DFT results

Formula; Symmetry; System; Method; Result
GeSiO4; P21/c; +1% uniaxial strain along [100]; GW (G0W0 from PBE); calculated smallest direct gap 5.136 eV
IrGe (iridium germanide); Pnma, orthorhombic; +1% biaxial strain parallel to (001); DFT-PBEsol; "average DOS within approximately ±0.2 eV of the Fermi level 0.573 states/eV per atom; strain-induced change in total energy 2.492 meV atom⁻¹; average in-plane stress (tensile positive) 2.797 GPa"
Mn2Co3Ni3; Pmm2; -; DFT-PBE; "average DOS within approximately ±0.2 eV of the Fermi level 1.464 states/eV per atom; degree of spin polarisation around EF 47.68 %; highest spin magnetic moment among all atomic sites 2.394 μB"
Na2AgSn; P63/mmc; +2.25% uniaxial strain along [0001], other dimensions held; DFT-PBEsol; calculated band gap 0.00 eV